{"formula": "Li2Mn5F12", "sg": "C2/m", "xc": "r²SCAN+U", "shear modulus G [GPa]": 32, "modulus of elasticity [GPa]": 87}
{"formula": "BaZrTe3", "sg": "Pnma, no. 62", "xc": "r²SCAN", "shear modulus G [GPa]": 19, "modulus of elasticity [GPa]": 48}
{"formula": "Hf2ZrFe9", "sg": "R-3m, no. 166", "xc": "r²SCAN", "shear modulus G [GPa]": 92, "modulus of elasticity [GPa]": 232}
{"formula": "Ta3AlC", "sg": "Cmcm, no. 63", "xc": "GGA-PBEsol", "shear modulus G [GPa]": 105, "modulus of elasticity [GPa]": 272}
{"formula": "SiTe", "sg": "R3m", "xc": "r²SCAN+rVV10", "shear modulus G [GPa]": 39, "modulus of elasticity [GPa]": 89}
{"formula": "Hf4Ru12C3", "sg": "P4/mmm, no. 123", "xc": "r²SCAN", "shear modulus G [GPa]": 150, "modulus of elasticity [GPa]": 381}
{"formula": "Al2Si2O5(OH)4", "sg": "Cc, no. 9", "measured": "Al2Si2O5(OH)4 (kaolinite, P1): shear modulus 19.7 GPa, Young's modulus 51.97 GPa", "xc": "r²SCAN+D4", "shear modulus G [GPa]": 26, "modulus of elasticity [GPa]": 68}
{"formula": "Sr15Cu8Ir8VO48", "sg": "P1, no. 1", "xc": "r²SCAN+U", "shear modulus G [GPa]": 46, "modulus of elasticity [GPa]": 123}
{"formula": "Zr8C5", "sg": "R-3m, no. 166", "xc": "r²SCAN", "shear modulus G [GPa]": 101, "modulus of elasticity [GPa]": 250}
{"formula": "ScV2O4", "sg": "I41/amd, no. 141", "xc": "r²SCAN", "shear modulus G [GPa]": 48, "modulus of elasticity [GPa]": 134}
{"formula": "HfSiS", "sg": "P4/nmm, no. 129", "xc": "r²SCAN", "shear modulus G [GPa]": 98, "modulus of elasticity [GPa]": 239}
{"formula": "Zr5S2", "sg": "C2/c, no. 15", "xc": "r²SCAN+rVV10", "shear modulus G [GPa]": 48, "modulus of elasticity [GPa]": 128}
{"formula": "Re2Al", "sg": "I4/mmm, no. 139", "xc": "r²SCAN+rVV10", "shear modulus G [GPa]": 157, "modulus of elasticity [GPa]": 398}
{"formula": "Mg2In5", "sg": "C2/c", "xc": "r²SCAN", "shear modulus G [GPa]": 4, "modulus of elasticity [GPa]": 13}
{"formula": "InAsSe", "sg": "C2/m", "xc": "r²SCAN+rVV10", "shear modulus G [GPa]": 17, "modulus of elasticity [GPa]": 42}
{"formula": "La2Mg2Sb3", "sg": "C2/m, no. 12", "xc": "r²SCAN+rVV10", "shear modulus G [GPa]": 27, "modulus of elasticity [GPa]": 70}
{"formula": "Mg3Rh3Ga", "sg": "I4mm, no. 107", "xc": "LDA", "shear modulus G [GPa]": 69, "modulus of elasticity [GPa]": 170}
{"formula": "YZnAsO", "sg": "P4/nmm, no. 129", "xc": "r²SCAN+rVV10", "shear modulus G [GPa]": 43, "modulus of elasticity [GPa]": 110}
{"formula": "Mn5SiB2", "sg": "I4/mcm, no. 140", "xc": "r²SCAN", "shear modulus G [GPa]": 135, "modulus of elasticity [GPa]": 318}
{"formula": "hexagonal MnPtGa", "sg": "P63/mmc, no. 194", "xc": "r²SCAN", "shear modulus G [GPa]": 49, "modulus of elasticity [GPa]": 132}
{"formula": "Ta2ReSeS5", "sg": "Cm, no. 8", "xc": "r²SCAN", "shear modulus G [GPa]": 27, "modulus of elasticity [GPa]": 66}
{"formula": "Cu2ZnSiTe2S2", "sg": "Fmm2, no. 42", "xc": "r²SCAN", "shear modulus G [GPa]": 31, "modulus of elasticity [GPa]": 80}
{"formula": "Cu7Au", "sg": "P4/mmm", "xc": "r²SCAN+rVV10", "shear modulus G [GPa]": 55, "modulus of elasticity [GPa]": 150}
{"formula": "Mg5TeS4", "sg": "I4/mmm, no. 139", "xc": "r²SCAN", "shear modulus G [GPa]": 48, "modulus of elasticity [GPa]": 117}
{"formula": "spinel LiCrGeO4", "sg": "Imma, no. 74", "xc": "r²SCAN+U+rVV10", "shear modulus G [GPa]": 89, "modulus of elasticity [GPa]": 223}
{"formula": "Ti4CuN2", "sg": "Cmcm, no. 63", "xc": "r²SCAN+rVV10", "shear modulus G [GPa]": 124, "modulus of elasticity [GPa]": 311}
{"formula": "La4PdCu3", "sg": "Pm, no. 6", "xc": "LDA", "shear modulus G [GPa]": 15, "modulus of elasticity [GPa]": 42}
{"formula": "TlZrTe2", "sg": "P-3m1, no. 164", "xc": "r²SCAN", "shear modulus G [GPa]": 21, "modulus of elasticity [GPa]": 53}
{"formula": "Ba6Ca7", "sg": "R-3m, no. 166", "xc": "GGA-PBEsol", "shear modulus G [GPa]": 6, "modulus of elasticity [GPa]": 16}
{"formula": "tetragonal spinel Cu2GeO4", "xc": "r²SCAN+rVV10", "shear modulus G [GPa]": 59, "modulus of elasticity [GPa]": 153}
{"formula": "Ta2TcOs", "sg": "Fm-3m", "xc": "r²SCAN", "shear modulus G [GPa]": 138, "modulus of elasticity [GPa]": 358}
{"formula": "La5PdSe4", "sg": "I4/m", "xc": "r²SCAN", "shear modulus G [GPa]": 29, "modulus of elasticity [GPa]": 77}